DFT results

r2SCAN+D3(BJ) predicts that Ga5Al3TeSe7 [P3m1] ((0001) biaxial strain, ε∥ = -2.25%, ε⊥ = 0) has an energy relative to the unstrained cell of 10.58 meV/atom and a mean in-plane stress, positive in tension of -3.116 GPa.
revTPSS predicts that CaSnTe2 [P4/mmm] (-1.5% isotropic strain within the (001) plane) has an energy relative to the unstrained cell of 5.589 meV/atom and a mean in-plane stress, positive in tension of -1.900 GPa.
PET-OMat-S (machine-learned potential) gives ordered Cs1.5Rb0.5Te [P-4m2] (+0.75% isotropic strain within the (001) plane) an energy relative to the unstrained cell of 0.401 meV/atom and a mean in-plane stress, positive in tension of 0.143 GPa.
PBEsol predicts that half-Heusler TiPtGe [F-43m] (uniaxial strain ∥ [110]: +1.5%, transverse dimensions constant) has an energy relative to the unstrained cell of 3.174 meV/atom and a uniaxial stress, positive in tension of 3.884 GPa.